compound; system; method; remark; intrinsic-atomic-orbital (IAO) charge of In (ground state) [e]
Al2O3 on In0.5Ga0.5As(001) with As termination; "In atom (bonded to 1 O at 2.25 Å and 3 As at 2.59 to 2.65 Å; bonded to the added O; 5.5 Å into the In0.5Ga0.5As from the interface) at O on As's site with added H (charge 0; 4.4 Å into the In0.5Ga0.5As from the interface) in a stack"; DFT-HSE06; "one small model of the interface; the alloy is an ordered stand-in"; 0.47
amorphous InGa3Zn2O8 capped with amorphous Al2O3; "In atom (bonded to 6 O at 2.09 to 2.38 Å; 6.5 Å into the amorphous InGa3Zn2O8 from the interface) in a stack"; DFT-HSE06; one small model of the interface; 1.19
amorphous SiO2 on an amorphous InGaZnO4 substrate (structural model 2); "In atom (bonded to 5 O at 2.04 to 2.22 Å; 0.2 Å into the amorphous SiO2 from the interface) in a stack"; DFT-HSE06; one small model of the interface; 1.30
amorphous InGaZnO4 capped with amorphous Al2O3; "In atom (bonded to 4 O at 2.07 to 2.25 Å; 2.3 Å from the defect's centre; 5.9 Å into the amorphous InGaZnO4 from the interface) at an O vacancy (charge +2; 6.4 Å into the amorphous InGaZnO4 from the interface) in a stack"; DFT-HSE06; "one small model of the interface; includes a wider rearrangement of the stack; atoms move off their sites; the defect has rebonded away from its first site"; 1.10